First-principles data

monoclinic Ba4PN [P2/m] was studied in r2SCAN+rVV10, where its plasma energy ħω_p equals 0.71 eV, its Fermi velocity vF (rms) equals 1.55 ×10⁵ m/s, its λ × ρ0 equals 165 ×10⁻¹⁶ Ω m², its minimum plasma frequency equals 0.27 eV, its largest principal plasma frequency equals 1.05 eV and its best-axis ρλ equals 73.6 ×10⁻¹⁶ Ω m².
Within r2SCAN+SOC, tetragonal V2CrIrN [P4/mmm] is found to have a magnetocrystalline anisotropy coefficient of -2.80 MJ/m³ and a MCA energy of -0.51 meV per magnetic atom.
Within r²SCAN, monoclinic La8Sc2In [C2/m] is found to have an EFG Vzz (Sc) of 0.93 ×10²¹ V/m², a quadrupole asymmetry parameter for scandium of 0.69, an abs(CQ) for Sc of 4.93 MHz, a highest-frequency Sc NQR line of 1.00 MHz, an EFG Vzz (In) of 1.10 ×10²¹ V/m² and a quadrupole asymmetry parameter for indium of 0.49.
orthorhombic MoCrFe [Imma] was studied in r²SCAN, where its average spin moment per Cr atom including induced moments equals 0.55 Bohr magnetons and its average spin moment per Fe atom including induced moments equals 1.7 Bohr magnetons.
Sr incorporated on the La sublattice adjacent to an O vacancy in rhombohedral LaAlO3 was studied in HSE (remark: a level of Sr_La–v_O may be missing; shallow levels aren't counted), where its highest stable q equals 2 e and its q_min (most negative stable charge) equals -1 e.
Within r²SCAN, orthorhombic FeNiAl12 [Amm2] is found to have a spin polarization of the current of 9 %.
Within r²SCAN, the 193Ir Mössbauer spectrum of CrIrF6 [R-3] is found to have a Mössbauer quadrupole splitting of iridium of -0.23 mm/s, an EFG Vzz (Ir) of -1.48 ×10²¹ V/m² and a quadrupole asymmetry parameter for iridium of 0.00.
amorphous Fe0.66B0.24Si0.1 was studied in r²SCAN (remark: a learned potential made the glass), where its Young modulus equals 158.339 GPa.
Within r²SCAN, Rb3Fe2Cl8 [C2/m] is found to have a mean-field ordering temperature of 15 K and a Curie-Weiss temperature θCW of -9.8 K.
Co incorporated on the Mg sublattice in cubic double perovskite Ba2MgWO6 was studied in r2SCAN with HSE06 band edges (remark: further charges may be stable), where its configuration-coordinate crossing-point barrier for electron capture by the +1 charge state equals 0.62 eV.
an In0.1875Al0.6875Ga0.125As0.3125P0.6875/AlAs heterostructure (substrate: GaAs(001)) was studied in HSE06+SOC, where its band offset CBM(AlAs) − CBM(In0.1875Al0.6875Ga0.125As0.3125P0.6875) equals 0.022 eV.
Within r2SCAN+rVV10 with HSE06 band edges, the orthorhombic CaCl2 (010)/orthorhombic ZnSb (010) interface (remark: this method missed its lab check) is found to have a band offset CBM(CaCl2) − CBM(ZnSb) of 2.59 eV.
Within DD-RSH-CAM, O incorporated on the Sb sublattice in tetragonal Al2BiSb [I-42d] is found to have a (+1/−1) level relative to the valence band maximum of 0.48 eV and a (+1/−1) level's depth below the conduction band minimum of 0.86 eV.
A Ba antisite on the Na site in orthorhombic NaBaP3O9 [P212121] (at the allowed chemical potentials that minimize its formation energy) was studied in r2SCAN with HSE06 band edges, where its E_form (EF at midgap) equals 0.79 eV.
tetragonal Fe5Ir [P4/mmm] was studied in r2SCAN+SOC, where its orbital moment per Ir atom (M ∥ c) equals 0.097 Bohr magnetons and its orbital moment μL of Ir with magnetisation parallel to [110] equals 0.093 Bohr magnetons.
The 193Ir nuclear gamma resonance (NGR) spectrum of tetragonal Y3IrAu2 [P4/mmm] was studied in r²SCAN, where its Mössbauer quadrupole splitting of iridium equals -0.13 mm/s, its EFG Vzz (Ir) equals -0.85 ×10²¹ V/m² and its quadrupole asymmetry parameter for iridium equals 0.00.
Within r2SCAN+rVV10 with HSE06 band edges, the cubic PbS (100)/antiferroelectric PbZrO3 (001) interface (remark: this method missed its lab check) is found to have a band offset CBM(PbS) − CBM(PbZrO3) of -1.41 eV.
The 193Ir Mössbauer spectrum of MnRuIr2 [I4/mmm] was studied in r²SCAN, where its Mössbauer quadrupole splitting of iridium equals 0.83 mm/s, its EFG Vzz (Ir) equals 5.40 ×10²¹ V/m² and its quadrupole asymmetry parameter for iridium equals 0.00.
Interstitial Ag in amorphous Al3O3N (mean over sites, Fermi level at the valence band's top, against fcc Ag) was studied in r²SCAN (remark: the same calculation in HSE06 failed its lab check in oxides; a learned potential made the glass), where its E_form for charge state +2 equals 0.71 eV, its E_form for charge state +1 equals 0.68 eV, its E_form for charge state 0 equals 3.73 eV and its E_form for charge state -1 equals 6.51 eV.
Within r2SCAN+SOC, holes in Rb3HSe2O8 [C2/c] (remark: The holes are so heavy that they may hop rather than move in bands, which the calculation assumes) is found to have a maximum power factor per unit relaxation time (PF/τ) at room temperature of 5.5 ×10¹⁰ W/(m K² s), a maximum power factor per unit relaxation time (PF/τ) at 600 K of 6.6 ×10¹⁰ W/(m K² s) and a maximum power factor per unit relaxation time (PF/τ) at 900 K of 6.1 ×10¹⁰ W/(m K² s).
Mn incorporated on the Zn sublattice in tetragonal ZnBeGe2N4 [I-4] (atomic chemical potentials pinned by the products of host decomposition) was studied in r2SCAN with HSE06 band edges, where its formation energy in the +3 charge state with the Fermi level at the valence band maximum equals -1.23 eV, its formation energy in the +2 charge state with the Fermi level at the valence band maximum equals -1.03 eV, its formation energy in the +1 charge state with the Fermi level at the valence band maximum equals -0.50 eV and its formation energy in the 0 charge state with the Fermi level at the valence band maximum equals 0.72 eV.
Yb3Ge5 on AlGaAs2(001) was studied in r²SCAN, where its energy per unit interface area equals 0.01 J m⁻².
The 193Ir Mössbauer spectrum of BaRuIrB2 [I-4m2] was studied in r²SCAN, where its Mössbauer quadrupole splitting of iridium equals 6.42 mm/s, its EFG Vzz (Ir) equals 41.6 ×10²¹ V/m² and its quadrupole asymmetry parameter for iridium equals 0.00.
As measured, Ca3Al2 (amorphous) has a Sommerfeld coefficient of 1.97 ×10⁻⁴ k_B/K per atom (low-temperature specific heat). tetragonal Ca3Al2 [P42/mnm] was studied in r²SCAN, where its DOS at the Fermi level equals 0.53 per eV per atom and its γ_bare equals 6.30 mJ/(mol K²).
S vacancy in Bi2TeS2 [R3m] (site 3a at 0 0 0.83) was studied in HSE (remark: further charges may be stable), where its (+2/0) level relative to the valence band maximum equals 1.08 eV and its (+2/0) level's depth below the conduction band minimum equals 0.07 eV.
Within r2SCAN shifted to the HSE06 gap, monoclinic MgP3O9 [Cc] is found to have a real part of the complex refractive index at 589 nm of 1.09.
Nb incorporated on the W sublattice in orthorhombic Lu2WO6 [P212121] (at the allowed chemical potentials that minimize its formation energy) was studied in r2SCAN with HSE06 band edges, where its formation energy in the 0 charge state with the Fermi level at the valence band maximum equals 1.99 eV and its formation energy in the -1 charge state with the Fermi level at the valence band maximum equals 3.24 eV.
Within r2SCAN+rVV10 with HSE06 band edges, BiTeCl on SnS2 (remark: this method failed a lab check: barrier for holes) is found to have a band offset VBM(SnS2) − VBM(BiTeCl) of -0.191 eV.
Within r2SCAN with HSE06 band edges, Al incorporated on the Hf sublattice in ordered Hf0.5Zr0.5O2 [P-4m2] (at the allowed chemical potentials that minimize its formation energy) (remark: further charges may be stable) is found to have a formation energy in the 0 charge state with the Fermi level at the valence band maximum of 2.46 eV and a formation energy in the -1 charge state with the Fermi level at the valence band maximum of 3.24 eV.
Within r²SCAN, hexagonal FeMoN2 [P63/mmc] is found to have a DOS at the Fermi level of 0.21 per eV per atom and a γ_bare of 1.96 mJ/(mol K²).
Bi (0001) on a rutile-type TiO2 (110) substrate was studied in r2SCAN+rVV10 (remark: this method failed a lab check: a work of adhesion's change between two substrates), where its work of separation equals 0.38 J m⁻² and its W_adh (upper limit 2 × metal surface energy) equals 0.38 J m⁻².
Within r²SCAN, hexagonal SrPt2Cu3 [P6/mmm] is found to have an EFG Vzz (Pt) of -13.3 ×10²¹ V/m² and a quadrupole asymmetry parameter for platinum of 0.00.